crystal & space group & system & theory & remark & result \\
\hline
formation of NH* and OH* from NH2* and O* on the (001) facet of β-Mo2N terminated by both molybdenum and nitrogen & - & - & harmonic transition-state theory on rev-vdW-DF2 & this method missed its lab check on barriers & base-10 logarithm of the per-site forward rate constant in s⁻¹ at 200 °C and unit coverages 2.4; base-10 logarithm of the per-site forward rate constant in s⁻¹ at 300 °C and unit coverages 4.2; base-10 logarithm of the per-site forward rate constant in s⁻¹ at 400 °C and unit coverages 5.5; 300 °C reverse rate constant per site at unit coverages, log10(k/s⁻¹) 4.5 \\
amorphous indium zinc oxide with an atomic In:Zn ratio of 1:1 & - & O atom (bonded to 1 In and 2 Zn; 2.26 Å from the defect) at an O vacancy holding two H (charge +2; as one H on metal and a hydroxyl; the missing O was bonded to 4 In; nearest metals In at 1.9 Å, In at 2.2 Å, In at 2.3 Å, In at 2.3 Å and Zn at 3.5 Å) & r2SCAN & such values missed their lab check; a learned potential made the glass & nuclear quadrupole coupling constant C_Q of ¹⁷O 3.86 MHz; EFG asymmetry parameter η 0.18 \\
rhodium monosilicide & Pnma & (2 0 1) facet, outer planes as cut: Si/Rh/RhSi/RhSi at depths of 0.0/0.3/0.6/1.6 Å, axes: 5.6 × 3.1 × 6.4 Å & optB88-vdW//rev-vdW-DF2 & not checked against measurements & surface energy 2.4 J/m^2 \\
a-InGaZnO (In:Ga:Zn = 4:2:3) & - & O atom (bonded to 1 Ga and 3 Zn at 1.96 to 2.10 Å), melt-quench model no. 5, without defects & r2SCAN with semicore states & such values missed their lab check; a learned potential made the glass & nuclear quadrupole coupling constant C_Q of ¹⁷O 2.95 MHz \\
alpha-gallium sesquioxide & R-3c & F_i & HSE06 & a lower state may be missing; the host's gap may be too narrow; this method missed its lab check & charge-state transition level (3+/+) referenced to the VBM 0.97 eV; charge-state transition level (3+/+) under the CBM 3.67 eV; charge-state transition level (+/-) referenced to the VBM 2.54 eV; charge-state transition level (+/-) under the CBM 2.09 eV \\
interstitial H defect in the near-interface region of model 2 of the SiO2/Si(001) stack & - & d = 7.3 Å into Si from interface 1, 2-fold Si coordination for q = +1, 1-fold for q = -1 & HISS & one site in one model; its depth differs with its charge; the same calculation in HSE06 missed its lab check & effective U for charge state 0 -0.28 eV \\
uncovered W(100) substrate & - & one impact of a neutral 8 eV He atom, incident along the normal, on a line that passes 0.93 Å from W at the top and 1.44 Å from W 1.5 Å below the top, slab at 0 K & r2SCAN molecular dynamics & one trajectory, not a mean & total kinetic energy of the atoms remaining at the end of the 114 fs trajectory 0.12 eV; net potential energy gained by the end of the 114 fs simulation 0.23 eV; E_diss (damping into the surrounding solid, end of the 114 fs run) 0.03 eV \\
a-Si3N4 with 4.3 NH2/nm² and 4.3 NH/nm² & - & reaction N-H* + Ru(EtCp)2 → N-Ru(EtCp)* + EtCpH (Ru(EtCp)2 = bis(ethylcyclopentadienyl)ruthenium) at a full inhibitor layer of butyltrihydroxysilane (bound by Si(nBu)(OH)3 + NH2* → SiC4H11O3* + NH3; 3.4 per nm²), less one molecule per cell,, 1.16 nm² of surface per supercell & ωB97M-V//r2SCAN+rVV10 & not checked against measurements; its edge-sharing tetrahedra may be unusually reactive; one patch of a glass that a learned potential made; the reference layer relaxed to a lower form; the slab has a lower form & reaction energy to the adsorbed products, relative to the separated reactants 1.67 eV \\
interstitial B atom beneath the Ta(110) surface & - & most stable subsurface site within 2.15 Å of the surface, 1.6 B per nm² & r2SCAN+rVV10 on rescaled rev-vdW-DF2 geometries & the same calculation in rev-vdW-DF2 missed its lab check on pure metals & incorporation energy of B with μ_B = E(BH3) − 3/2 E(H2) (gas-phase molecules, negative when exothermic) -1.29 eV; ΔE relative to on-surface B -0.06 eV \\
GaN (hexagonal, P63mc) with 6.25% O occupancy on the N site (2.7×10²¹ cm⁻³) & - & neutral impurities periodically arranged on sites of 3m symmetry, cell dimensions from r2SCAN for the undoped crystal & r2SCAN & not checked against measurements & average first-shell distance around oxygen 2.005 angstrom; distance from O to its closest neighboring atom 2.004 angstrom; longest bond length around O 2.009 angstrom; O offset from the regular lattice position 0.03 angstrom; mean undoped-host bond length at the substitution site 1.948 angstrom \\
Hf(NEtMe)4 adsorbed on bare monoclinic ZrO2(-111) & - & molecularly adsorbed at 0.75 per nm² & r2SCAN+rVV10 & - & surface deformation energy 1.38 eV; deformation energy of the adsorbate 2.79 eV; adsorbate-surface interaction energy E_int at the adsorbed geometry -7.76 eV; nonlocal dispersion component of E_ads -1.32 eV \\
Si at the coincidence interface of Cu(111) with Ta-terminated trigonal Ta2N(0001) & - & one solute atom per 0.72 nm², matched at 13:9 surface cells, rotated by 13.9°, Ta2N strained by -1.2% and -1.2% & PBEsol & not checked against measurements; an idealized interface, with no sites tried inside the Ta2N & solute segregation energy to the lowest-energy site from a substitutional site in bulk Cu (negative if bound) -0.40 eV \\
surface reaction CHNC(CH3)NC(ads) + O(ads) → CNC(CH3)NC(ads) + OH(ads) on Ni(111) & - & - & rev-vdW-DF2 & not checked against measurements & reaction energy relative to isolated adsorbed species, without coadsorbate interactions -0.50 eV \\
amorphous InGaZnO4 & - & Ga atom (bonded to 5 O; 3.99 Å from the defect) at an O vacancy holding one H (charge -1; as H on metal; the missing O was bonded to 1 Ga and 2 Zn; nearest metals Ga at 1.7 Å, Zn at 1.9 Å, Zn at 2.1 Å, Ga at 3.2 Å and Ga at 3.6 Å) & r2SCAN & not checked against measurements; a learned potential made the glass; it may ionize in a larger cell; metals trap two of the electrons, and in HSE06 such forms are almost never as stable as charge +1; without the cell's charged background, about 0.2 eV higher per unit of positive charge; with the core hole its sign may differ & initial-state Ga 1s core-level binding energy shift relative to the Ga average in the defect-free film 0.35 eV; ΔEB(Ga 1s, initial state) with respect to the same site in the defect-free cell 0.15 eV \\
gas-phase dissociative ionization e⁻ + BMe(OH2) → B(OH2)⁺ + CH3 + 2 e⁻ & - & - & r2SCAN-D4//ωB97X-D3(BJ) & not checked against measurements & 0 K thermochemical limit for the reaction 10.06 eV \\
Ir(111), with a quarter layer of O in fcc hollows (2×2) & - & surface Ir atom (bonded to 9 Ir, and to N of the adsorbate; 1.2 Å below the adsorbate-free surface's top heavy atom) beside reacted pyridine (split into C5H4N (on Ir and O) and H (on Ir)), coverage 0.98 per nm² & PBEsol ΔSCF on r2SCAN+rVV10 geometries & its lab check passed, but had no case like this; other products may be lower & iridium 4f7/2 electron binding energy below the Fermi level after calibration against a single experimental peak 60.60 eV; Ir 4f7/2 chemical shift referenced to the substrate's own Ir 4f7/2 line -0.21 eV \\